1. bare Cu(111), reaction Hf(OiPr)4 → Hf(OiPr)3* + OiPr* (Hf(OiPr)4 = tetraisopropoxohafnium) at a full inhibitor layer of acetylacetone (enol) (bound by Hacac → C5H7O2* + ½ H2; 2.7 per nm²), 1.48 nm² cell, gas at 10 Pa: transition-state theory on r²SCAN+rVV10 (remark: not checked against measurements; a product has no bond to the surface, and might desorb; an unconfirmed saddle; includes a rearrangement of the surface; the inhibitors move aside, over an unknown barrier; the product can fall back, so it assumes a further step that takes 1 s; with estimated vibrations) lg(r_net / s⁻¹) per site, competing pathways excluded, T = 150 °C 1.3, lg(r_net / s⁻¹) per site, competing pathways excluded, T = 250 °C -0.3, lg(r_net / s⁻¹) per site, competing pathways excluded, T = 350 °C -2.6
2. a rearranged form of amorphous SiO2 with OH, after adsorbing 5.5 HCl per nm², 1.45 nm² cell: r²SCAN+rVV10 (remark: a rebuilt layer, which a real surface needn't reach; one patch of a glass that a learned potential made) valence band edge of the top half of the slab, referenced to the vacuum level -7.83 eV, LUMO level of the upper half of the slab relative to vacuum -2.56 eV
3. amorphous InGaZnO4 (cooled at 3 K/ps), In atom (bonded to 6 O; 3.68 Å from the defect) at interstitial H (charge -1; as a hydroxyl; nearest metals Ga at 2.4 Å, Zn at 2.6 Å, Ga at 2.6 Å, In at 2.7 Å and In at 2.9 Å): r2SCAN (remark: not checked against measurements; a learned potential made the glass; metals trap two of the electrons, and in HSE06 such forms are almost never as stable as charge +1; includes a lasting rearrangement of the glass; without the cell's charged background, about 0.2 eV higher per unit of positive charge; with the core hole its sign may differ) initial-state indium 1s core-electron binding energy minus its mean value in the film without defects 0.08 eV, defect-induced initial-state shift in the In 1s binding energy of the same atom 0.04 eV
4. gas-phase dissociative electron attachment e⁻ + SiPh(OMe)2 → Si(OMe)2 + Ph⁻: B2GP-PLYP-D3(BJ)//ωB97X-D3(BJ) (remark: not checked against measurements) 0 K thermochemical threshold energy 1.14 eV
5. gas-phase dissociative electron attachment e⁻ + SiMe3(NH2) → SiMe3⁻ + NH2: ωB97M-V//ωB97X-D3(BJ) (remark: not checked against measurements) 0 K thermochemical threshold energy 3.80 eV
6. antipolar orthorhombic (Pbca) ZrO2 with Sc on 3.12% of the cation sites and Ta on 3.12% of the cation sites, stress-free, one quasi-random Zr30ScTaO64 cell: r²SCAN+rVV10 CN_eff(O) 3.4, average bond length of O 2.143 Å
7. diamond cubic Si (Fd-3m), Mn on Si's site, charge -1, spin 2, about Cs symmetry, nucleus: Si with 4 Si at 2.33 to 2.36 Å, 3.87 Å from the atom with the most spin, mean of 2 alike: DD-PBE0 on HSE06 geometries (remark: may be spin-contaminated) Voronoi spin population of the atom 0.014 electrons
8. β-silicon nitride (P6₃/m), Si-site Mn, charge -2, spin 5/2, about Cs symmetry, nucleus: Mn with 4 N at 1.97 to 1.99 Å, part of the defect and with the most spin: PBEsol on HSE06 geometries (remark: transition-metal guests' couplings missed their lab check; the orbital term is left out, and may be large) isotropic hyperfine constant a of ⁵⁵Mn -90.1 MHz, ⁵⁵Mn anisotropic hyperfine coupling b (A∥ = a + 2b) -1.82 MHz